Simulation summary

β-Ga₂O₃ (C2/m, monoclinic), (F_O–Ca_Ga) defect complex, charge +1, spin 1/2, on the O site with 3 Ga at a mean 1.91 Å and the Ga site with 6 O at a mean 2.00 Å, about C1 symmetry, nucleus: Ca with 5 O at 2.13 to 2.31 Å and 1 F at 2.24 Å, part of the defect, 2.31 Å from the atom with the most spin | HSE06 (remark: the isotropic part lacks core polarization) | ⁴³Ca hyperfine tensor eigenvalue of smallest absolute value: 1.24 MHz | ⁴³Ca hyperfine tensor eigenvalue of intermediate absolute value: 2.64 MHz | Ca-43 hyperfine principal value with the largest modulus: 2.74 MHz
alpha-Al₂O₃, (Si_Al–Ca_Al) defect complex, charge -1, spin 1/2, about C1 symmetry, nucleus: Ca with 6 O at 2.06 to 2.29 Å, part of the defect, 3.1 Å from the atom with the most spin | HSE06 (remark: this charge is never the stable one; the isotropic part lacks core polarization) | ⁴³Ca hyperfine tensor eigenvalue of smallest absolute value: -0.03 MHz | ⁴³Ca hyperfine tensor eigenvalue of intermediate absolute value: 0.06 MHz | Ca-43 hyperfine principal value with the largest modulus: -0.27 MHz
wurtzite AlN (P6₃mc, hexagonal), (Ca_Al–B_Al) defect complex, charge +1, spin 1, about C1 symmetry, nucleus: Ca with 5 N at 2.18 to 2.92 Å, part of the defect, 2.92 Å from the atom with the most spin | HSE06 (remark: the isotropic part lacks core polarization) | ⁴³Ca hyperfine tensor eigenvalue of smallest absolute value: -5.32 MHz | ⁴³Ca hyperfine tensor eigenvalue of intermediate absolute value: -5.69 MHz | Ca-43 hyperfine principal value with the largest modulus: -15.6 MHz